First-principles data

We ran optB88-vdW on InAsSSe2 (P3m1) (remark: doubtful: it includes the strain energy of another functional's geometry) and found that its ΔHf is -0.38 eV per atom. When RuAl2 (Fddd) (+1% biaxial strain in the (001) plane) is calculated with DFT (r2SCAN), the maximum first-shell Ru–neighbour separation r_max is 2.750 Å and the strain component in the direction normal to (001) is -0.483 %. We ran DFT (PBEsol) on ZnMn2TiO6 (R3) (+1.5% biaxial strain in the (0001) plane) and found that its directionally averaged hole effective mass (harmonic mean) is 1.449 mₑ, its highest spin magnetic moment among all atomic sites is 3.815 μB, its strain energy Es is 4.736 meV atom⁻¹ and its average in-plane stress (tensile positive) is 5.065 GPa. We ran rev-vdW-DF2 on TaPtS4 (P2/m) and found that its mean density of states in a window of roughly ±0.2 eV centred on EF is 0.557 states/eV per atom. We ran GW (G₀W₀@PBEsol) on Hf₂PtS₂Se₄ (No. 8) (under uniaxial strain of -2% in the [001] direction) and found that its calculated electronic band gap is 1.45 eV. When RuP (Pnma) (at 8 GPa) is calculated with vdW-DF3-opt2, the mean density of states in a window of roughly ±0.2 eV centred on EF is 0.528 states/eV per atom. We ran DFT (PBEsol) on In₂Ga₂NAs₃ (No. 156) and found that its mean density of states in a window of roughly ±0.2 eV centred on EF is 0.159 states/eV per atom. We ran DFT (PBEsol) on Rb3VSeTe3 (R3m) and found that its softest optical mode frequency at q = 0 (negative if unstable) is 37.11 1/cm.